AlSiP [R3m, no. 160], electrons
functional: r²SCAN + spin-orbit coupling
Seebeck coefficient at 900 K (doping 1e+18 per cm³): -695 μV/K
Seebeck coefficient at 900 K (doping 1e+19 per cm³): -498 μV/K
Seebeck coefficient at 900 K (doping 1e+20 per cm³): -302 μV/K
Seebeck coefficient at 900 K (doping 1e+21 per cm³): -116 μV/K

CuInP2Se6 [P-31c, no. 163], electrons
functional: HSE06 + spin-orbit coupling
Seebeck coefficient at 900 K (doping 1e+18 per cm³): -460 μV/K
Seebeck coefficient at 900 K (doping 1e+19 per cm³): -271 μV/K
Seebeck coefficient at 900 K (doping 1e+20 per cm³): -141 μV/K

Ca3Ti2O7 [I4/mmm, no. 139], holes
functional: HSE06 + spin-orbit coupling
Seebeck coefficient at 900 K (doping 1e+18 per cm³): 781 μV/K
Seebeck coefficient at 900 K (doping 1e+19 per cm³): 583 μV/K
Seebeck coefficient at 900 K (doping 1e+20 per cm³): 387 μV/K
Seebeck coefficient at 900 K (doping 1e+21 per cm³): 207 μV/K

NaMgAs [P4/nmm], electrons
functional: r²SCAN + spin-orbit coupling
Seebeck coefficient at 900 K (doping 1e+18 per cm³): -440 μV/K
Seebeck coefficient at 900 K (doping 1e+19 per cm³): -254 μV/K
Seebeck coefficient at 900 K (doping 1e+20 per cm³): -145 μV/K

Cd3ZnO4 [P-43m], electrons
functional: r²SCAN + spin-orbit coupling
remark: The undoped crystal's own electrons and holes change the coefficient by 10 μV/K or more up to 10¹⁸ per cm³ at 600 K and up to 10¹⁹ at 900 K, and the second set's often at heavier doping and lower temperature too. Those values hang on the gap, and on giving electrons and holes the same relaxation time. r2SCAN usually makes a gap too narrow. HSE06 gives these bands a gap of 1.21 eV
Seebeck coefficient at 900 K (doping 1e+18 per cm³): -99 μV/K
Seebeck coefficient at 900 K (doping 1e+19 per cm³): -109 μV/K
Seebeck coefficient at 900 K (doping 1e+20 per cm³): -73 μV/K

cubic TiP2O7 [Pa-3, no. 205], electrons
functional: HSE06 + spin-orbit coupling
Seebeck coefficient at 900 K (doping 1e+18 per cm³): -770 μV/K
Seebeck coefficient at 900 K (doping 1e+19 per cm³): -572 μV/K
Seebeck coefficient at 900 K (doping 1e+20 per cm³): -374 μV/K
Seebeck coefficient at 900 K (doping 1e+21 per cm³): -180 μV/K

In(TeO3)Cl [P21/c, no. 14], holes
functional: r²SCAN + spin-orbit coupling
Seebeck coefficient at 900 K (doping 1e+18 per cm³): 817 μV/K
Seebeck coefficient at 900 K (doping 1e+19 per cm³): 619 μV/K
Seebeck coefficient at 900 K (doping 1e+20 per cm³): 421 μV/K
Seebeck coefficient at 900 K (doping 1e+21 per cm³): 228 μV/K

K2CuAs [Cmcm, no. 63], holes
functional: r²SCAN + spin-orbit coupling
remark: The undoped crystal's own electrons and holes change the coefficient by 10 μV/K or more up to 10¹⁸ per cm³ at 900 K, and the second set's often at heavier doping and lower temperature too. Those values hang on the gap, and on giving electrons and holes the same relaxation time. r2SCAN usually makes a gap too narrow. HSE06 gives these bands a gap of 1.87 eV
Seebeck coefficient at 900 K (doping 1e+18 per cm³): 772 μV/K
Seebeck coefficient at 900 K (doping 1e+19 per cm³): 604 μV/K
Seebeck coefficient at 900 K (doping 1e+20 per cm³): 406 μV/K
Seebeck coefficient at 900 K (doping 1e+21 per cm³): 213 μV/K

h-MgO, electrons
functional: HSE06 + spin-orbit coupling
Seebeck coefficient at 900 K (doping 1e+18 per cm³): -511 μV/K
Seebeck coefficient at 900 K (doping 1e+19 per cm³): -315 μV/K
Seebeck coefficient at 900 K (doping 1e+20 per cm³): -138 μV/K

Ag5(AsO4)F2 [Amm2, no. 38], electrons
functional: HSE06 + spin-orbit coupling
Seebeck coefficient at 900 K (doping 1e+18 per cm³): -504 μV/K
Seebeck coefficient at 900 K (doping 1e+19 per cm³): -312 μV/K
Seebeck coefficient at 900 K (doping 1e+20 per cm³): -136 μV/K

Ag2Ga2TeS3 [C2, no. 5], electrons
functional: r²SCAN + spin-orbit coupling
Seebeck coefficient at 900 K (doping 1e+18 per cm³): -408 μV/K
Seebeck coefficient at 900 K (doping 1e+19 per cm³): -219 μV/K
Seebeck coefficient at 900 K (doping 1e+20 per cm³): -80 μV/K

Ba3Y4O9 [R32, no. 155], holes
functional: HSE06 + spin-orbit coupling
remark: The holes are so heavy that they may hop rather than move in bands, which the calculation assumes
Seebeck coefficient at 900 K (doping 1e+18 per cm³): 872 μV/K
Seebeck coefficient at 900 K (doping 1e+19 per cm³): 674 μV/K
Seebeck coefficient at 900 K (doping 1e+20 per cm³): 476 μV/K
Seebeck coefficient at 900 K (doping 1e+21 per cm³): 280 μV/K